Computed values

* Ca7Ti8TcO24 (Pmm2): r²SCAN maximum local magnetic moment 2.34 μ_B, saturation magnetization 0.08 T